Computed values

Within PBE0-D3(BJ)/SMD//B3LYP-D4 with no outer waters, the aqueous equilibrium [Zr(C3H2O4)(OH)2(H2O)3] + C3H4O4 ⇌ [Zr(C3H2O4)2(H2O)4] + H2O (ligand, in any protonation state: malonate) (remark: not checked against measurements, and ωB97M-V/SMD's mean absolute error on binding constants is 8.1 log units) is found to have a log10(K_eq) at T = 25 °C of 4.6.
the uptake of Cl⁻ and H⁺ by [PtCl2(OH)4]²⁻ in water to form [PtCl3(OH)3]²⁻ with loss of H2O was studied in LC-ωPBE-D3(BJ)/SMD//B3LYP-D4 with no outer waters and a literature proton hydration energy (remark: not checked against measurements, and ωB97M-V/SMD's mean absolute error on binding constants is 8.1 log units), where its log10(K_eq) at T = 25 °C equals 15.4.
Within PBE0-D3(BJ)/SMD//B3LYP-D4 with no outer waters, the reaction [SnF5(OH)]²⁻ + HF ⇌ [SnF6]²⁻ + H2O in aqueous solution (remark: not checked against measurements, and ωB97M-V/SMD's mean absolute error on binding constants is 8.1 log units) is found to have a log10(K_eq) at T = 25 °C of 7.7.
Within ωB97M-V/SMD//B3LYP-D4 with 12 explicit outer waters, the solution-phase equilibrium C2H8O7P2 + [Zr(OH)2(H2O)6]²⁺ ⇌ [Zr(C2H6O7P2)(H2O)6]²⁺ + 2 H2O (solvent: water) (ligand, in any protonation state: 1-hydroxyethane-1,1-diphosphonate) (remark: not checked against measurements, and ωB97M-V/SMD's mean absolute error on binding constants is 1.8 log units) is found to have a log10(K_eq) at T = 25 °C of 7.1 and a standard Gibbs free energy of reaction at 25 °C of -40.3 kJ mol⁻¹.
the substitution step from [TaO(C2H4NO2)(OH)2(H2O)] + C2H5NO2 to [TaO(C2H4NO2)2(OH)(H2O)] + H2O in water (ligand, in any protonation state: glycinate) was studied in DLPNO-CCSD(T)/CBS//B3LYP-D4 plus ωB97M-V/SMD solvation with no outer waters (remark: not checked against measurements, and ωB97M-V/SMD's mean absolute error on binding constants is 8.1 log units), where its log10(K_eq) at T = 25 °C equals 2.4.
ligand exchange between [VO2(OH)2]⁻ and H2O2 yielding [VO(O2)(OH)2]⁻ and H2O in aqueous solution (ligand, in any protonation state: peroxide) was studied in r2SCAN-D4/SMD//B3LYP-D4 with no outer waters (remark: not checked against measurements, and ωB97M-V/SMD's mean absolute error on binding constants is 8.1 log units), where its log10(K_eq) at T = 25 °C equals 6.9.
Within ωB97M-V/C-PCM//B3LYP-D4 with no outer waters, the aqueous equilibrium [TeO(OH)2(H2O)] + HF ⇌ [TeF(OH)3(H2O)] (remark: not checked against measurements, and ωB97M-V/SMD's mean absolute error on binding constants is 8.1 log units) is found to have a log10(K_eq) at T = 25 °C of 7.8.
Within DLPNO-CCSD(T)/CBS//B3LYP-D4 plus ωB97M-V/SMD solvation with no outer waters and a literature proton hydration energy, the binding of HCO3⁻ to [TaO(OH)3(H2O)2] in water with uptake of one H⁺ to form [Ta(HCO3)(OH)4(H2O)] and H2O (ligand, in any protonation state: carbonate) (remark: not checked against measurements, and ωB97M-V/SMD's mean absolute error on binding constants is 8.1 log units) is found to have a log10(K_eq) at T = 25 °C of 4.9.
Within ωB97M-V/SMD//B3LYP-D4 with 12 explicit outer waters, the substitution step from [Sn(OH)4(H2O)2] + H2O2 to [Sn(HO2)(OH)3(H2O)2] + H2O in water (ligand, in any protonation state: peroxide) (remark: not checked against measurements, and ωB97M-V/SMD's mean absolute error on binding constants is 1.8 log units) is found to have a log10(K_eq) at T = 25 °C of -0.1 and a standard Gibbs free energy of reaction at 25 °C of 0.5 kJ mol⁻¹.
Within DLPNO-CCSD(T)/CBS//B3LYP-D4 plus ωB97M-V/SMD solvation with no outer waters, the substitution step from [CrO2(OH)2] + H4SiO4 to [CrO2(H3SiO4)(OH)] + H2O in water (ligand, in any protonation state: silicate) (remark: not checked against measurements, and ωB97M-V/SMD's mean absolute error on binding constants is 8.1 log units; a large T1 diagnostic) is found to have a log10(K_eq) at T = 25 °C of -0.3.
the binding of C2F3O2⁻ to [Ti(OH)4(H2O)2] in water with uptake of one H⁺ to form [TiO(C2F3O2)(OH)(H2O)3] and H2O (ligand, in any protonation state: trifluoroacetate) was studied in PBE0-D3(BJ)/SMD//B3LYP-D4 with 12 explicit outer waters (remark: not checked against measurements, and ωB97M-V/SMD's mean absolute error on binding constants is 1.8 log units), where its log10(K_eq) at T = 25 °C equals 6.7.
Within ωB97M-V/SMD//B3LYP-D4 with 12 explicit outer waters, the aqueous equilibrium [B(OH)3] + HF ⇌ [BF(OH)2(H2O)] (remark: not checked against measurements, and ωB97M-V/SMD's mean absolute error on binding constants is 1.8 log units) is found to have a log10(K_eq) at T = 25 °C of 1.5 and a standard Gibbs free energy of reaction at 25 °C of -8.4 kJ mol⁻¹.
the aqueous equilibrium [VO(OH)3] + C2H5NO2 ⇌ [VO2(C2H4NO2)(H2O)] + H2O (ligand, in any protonation state: glycinate) was studied in PBE0-D3(BJ)/SMD//B3LYP-D4 with 12 explicit outer waters (remark: not checked against measurements, and ωB97M-V/SMD's mean absolute error on binding constants is 1.8 log units), where its log10(K_eq) at T = 25 °C equals -0.7.
Within r2SCAN-D4/SMD//B3LYP-D4 with no outer waters, ligand exchange between [TaO(OH)4(H2O)]⁻ and C2H4O2 yielding [Ta(C2H3O2)(OH)5]⁻ and H2O in aqueous solution (ligand, in any protonation state: acetate) (remark: not checked against measurements, and ωB97M-V/SMD's mean absolute error on binding constants is 8.1 log units) is found to have a log10(K_eq) at T = 25 °C of 4.9.
Within ωB97M-V/C-PCM//B3LYP-D4 with no outer waters and a literature proton hydration energy, the aqueous equilibrium [TeCl(OH)3(H2O)2] + Cl⁻ + H⁺ ⇌ [TeCl2(OH)2(H2O)] + 2 H2O (remark: not checked against measurements, and ωB97M-V/SMD's mean absolute error on binding constants is 8.1 log units) is found to have a log10(K_eq) at T = 25 °C of -0.4.
ligand exchange between [WO2F3(H2O)]⁻ and HF yielding [WOF4(OH)]⁻ and H2O in aqueous solution was studied in LC-ωPBE-D3(BJ)/SMD//B3LYP-D4 with no outer waters (remark: not checked against measurements, and ωB97M-V/SMD's mean absolute error on binding constants is 8.1 log units), where its log10(K_eq) at T = 25 °C equals 3.7.